Calculated properties

- gas-phase abstraction Ru(EtCp)(dmpd) + CH3 → Ru(cyclo[C(CH2CH2)CHCHCHCH])(dmpd) + CH4, dmpd: 2,4-dimethylpentadienyl: PBE0-D3(BJ)//ωB97X-D3(BJ) (remark: the same calculation in ωB97M-V missed its lab check on transition metals' reaction enthalpies) reaction enthalpy at 298 K 35.2 kJ/mol
- the gas-phase reaction Al(dmap)Cl2 → Al(CH3)Cl2 + CH3N(CH3)CH2CHO, dmap: 1-dimethylamino-2-propoxide: r²SCAN+rVV10//PBE0-D3(BJ) (remark: not checked against measurements) reaction enthalpy at 298 K 305.9 kJ/mol
- gas-phase ligand-exchange reaction SiF4 + BH3 → SiHF3 + BH2F: r²SCAN-D4//ωB97X-D3(BJ) (remark: not checked against measurements) reaction enthalpy at 298 K -4.1 kJ/mol
- the gas-phase reaction Al(C2H5)2(EtCp) → Al(C2H5)2(CH3) + cyclo[C(CH2)CHCHCHCH]: r²SCAN+rVV10//PBE0-D3(BJ) (remark: not checked against measurements) reaction enthalpy at 298 K 163.8 kJ/mol